First-principles data

Q: What does detailed balance with unit sticking on optB88-vdW//rev-vdW-DF2 give for CH$_3$NCO on Ru(10$\bar{1}$1) (remark: the same calculation in rev-vdW-DF2 missed its lab check on binding energies)?
A: The log10 of the desorption rate constant in s⁻¹ at 200 °C is -4.4, the log10 of the desorption rate constant in s⁻¹ at 300 °C is -0.5 and the log10 of the desorption rate constant in s⁻¹ at 400 °C is 2.2.

Task: estimate the detailed balance with unit sticking on rev-vdW-DF2 result for the cyclo-CH$_2$CH$_2$CH$_2$CH$_2$CH$_2$ adsorption structure on Ir(211) (remark: this method missed its lab check on binding energies).
Answer: log10 of the desorption rate constant in s⁻¹ at 200 °C 8.0, log10 of the desorption rate constant in s⁻¹ at 300 °C 9.4 and log10 of the desorption rate constant in s⁻¹ at 400 °C 10.3

Task: estimate the detailed balance with unit sticking on optB88-vdW//rev-vdW-DF2 result for Al(N(CH3)2)2(Me-amd) adsorbed on Al-terminated θ-CuAl2(001) (Me-amd: N,N'-dimethylacetamidinate) (remark: the same calculation in rev-vdW-DF2 missed its lab check on binding energies).
Answer: log10 of the desorption rate constant in s⁻¹ at 200 °C -3.9, log10 of the desorption rate constant in s⁻¹ at 300 °C 1.0 and log10 of the desorption rate constant in s⁻¹ at 400 °C 4.4

Task: estimate the detailed balance with unit sticking on rev-vdW-DF2 result for MoOCl2 adsorbed on Si-terminated hexagonal MoSi2(10-11) (remark: this method missed its lab check on binding energies).
Answer: log10 of the desorption rate constant in s⁻¹ at 200 °C -26.2, log10 of the desorption rate constant in s⁻¹ at 300 °C -18.4 and log10 of the desorption rate constant in s⁻¹ at 400 °C -12.9

Task: estimate the detailed balance with unit sticking on optB88-vdW//rev-vdW-DF2 result for HCN on Rh(111) (remark: the same calculation in rev-vdW-DF2 missed its lab check on binding energies).
Answer: log10 of the desorption rate constant in s⁻¹ at 200 °C 2.1, log10 of the desorption rate constant in s⁻¹ at 300 °C 4.7 and log10 of the desorption rate constant in s⁻¹ at 400 °C 6.4

Task: estimate the detailed balance with unit sticking on RPBE//rev-vdW-DF2 result for CH$_3$C(CH$_2$)CH$_3$ on Mo(321) (remark: the same calculation in rev-vdW-DF2 missed its lab check on binding energies).
Answer: log10 of the desorption rate constant in s⁻¹ at 200 °C 8.8, log10 of the desorption rate constant in s⁻¹ at 300 °C 10.2 and log10 of the desorption rate constant in s⁻¹ at 400 °C 11.1

Q: What does detailed balance with unit sticking on rev-vdW-DF2 give for SiHI$_3$(ads) on TiSi$_2$(021) (C49 structure, Si termination, a < c < b) (remark: this method missed its lab check on binding energies)?
A: The log10 of the desorption rate constant in s⁻¹ at 200 °C is 10.7, the log10 of the desorption rate constant in s⁻¹ at 300 °C is 11.7 and the log10 of the desorption rate constant in s⁻¹ at 400 °C is 12.4.

Q: What does detailed balance with unit sticking on r2SCAN+rVV10//rev-vdW-DF2 give for AlI adsorbed on Al/Co-terminated CoAl(110) (remark: the same calculation in rev-vdW-DF2 missed its lab check on binding energies; the slab's lower magnetic state isn't used)?
A: The log10 of the desorption rate constant in s⁻¹ at 200 °C is -21.3, the log10 of the desorption rate constant in s⁻¹ at 300 °C is -14.8 and the log10 of the desorption rate constant in s⁻¹ at 400 °C is -10.2.

Task: estimate the detailed balance with unit sticking on rev-vdW-DF2 result for RhF$_3$ on Si-terminated RhSi(011) (MnP prototype, axes b < a < c) (remark: this method missed its lab check on binding energies).
Answer: log10 of the desorption rate constant in s⁻¹ at 200 °C -36.5, log10 of the desorption rate constant in s⁻¹ at 300 °C -27.0 and log10 of the desorption rate constant in s⁻¹ at 400 °C -20.4

Q: What does detailed balance with unit sticking on r2SCAN+rVV10//rev-vdW-DF2 give for cyclo[C(CHCH$_3$)CHCHCHCH] on the Ni termination of δ-Ni$_2$Si(100) (cell axes b < a < c) (remark: the same calculation in rev-vdW-DF2 missed its lab check on binding energies)?
A: The log10 of the desorption rate constant in s⁻¹ at 200 °C is -12.9, the log10 of the desorption rate constant in s⁻¹ at 300 °C is -7.4 and the log10 of the desorption rate constant in s⁻¹ at 400 °C is -3.6.

Task: estimate the detailed balance with unit sticking on rev-vdW-DF2 result for Si$_2$Cl$_6$* on Co/Si-terminated CoSi$_2$(110) (remark: this method missed its lab check on binding energies).
Answer: log10 of the desorption rate constant in s⁻¹ at 200 °C 11.5, log10 of the desorption rate constant in s⁻¹ at 300 °C 12.4 and log10 of the desorption rate constant in s⁻¹ at 400 °C 12.9

Task: estimate the detailed balance with unit sticking on r2SCAN+rVV10//rev-vdW-DF2 result for SiH$_3$OC(CH$_3$)(CHC(CH$_3$)(O)) on Co(0001) (remark: the same calculation in rev-vdW-DF2 missed its lab check on binding energies; a lower, chelated state may have been missed; some starts fell apart, so it may be short-lived).
Answer: log10 of the desorption rate constant in s⁻¹ at 200 °C 4.9, log10 of the desorption rate constant in s⁻¹ at 300 °C 7.0 and log10 of the desorption rate constant in s⁻¹ at 400 °C 8.4

Q: What does detailed balance with unit sticking on rev-vdW-DF2 give for HCN adsorbed on Co/Si-terminated CoSi(100) (remark: this method missed its lab check on binding energies)?
A: The log10 of the desorption rate constant in s⁻¹ at 200 °C is 3.6, the log10 of the desorption rate constant in s⁻¹ at 300 °C is 5.8 and the log10 of the desorption rate constant in s⁻¹ at 400 °C is 7.4.

Task: estimate the detailed balance with unit sticking on rev-vdW-DF2 result for AlH(CH3)I adsorbed on Al-terminated Al3Ti(110) (remark: this method missed its lab check on binding energies).
Answer: log10 of the desorption rate constant in s⁻¹ at 200 °C -2.4, log10 of the desorption rate constant in s⁻¹ at 300 °C 1.0 and log10 of the desorption rate constant in s⁻¹ at 400 °C 3.4

Task: estimate the detailed balance with unit sticking on optB88-vdW//rev-vdW-DF2 result for Ru(chd)(CO)3 adsorbed on Ru/Si-terminated CsCl-type RuSi(110) (chd: 1,3-cyclohexadiene) (remark: the same calculation in rev-vdW-DF2 missed its lab check on binding energies).
Answer: log10 of the desorption rate constant in s⁻¹ at 200 °C 10.1, log10 of the desorption rate constant in s⁻¹ at 300 °C 11.4 and log10 of the desorption rate constant in s⁻¹ at 400 °C 12.3

Q: What does detailed balance with unit sticking on r2SCAN+rVV10//rev-vdW-DF2 give for CH$_2$CCHCCH* on Al/Rh-terminated RhAl(110) (remark: the same calculation in rev-vdW-DF2 missed its lab check on binding energies)?
A: The log10 of the desorption rate constant in s⁻¹ at 200 °C is -18.7, the log10 of the desorption rate constant in s⁻¹ at 300 °C is -11.9 and the log10 of the desorption rate constant in s⁻¹ at 400 °C is -7.2.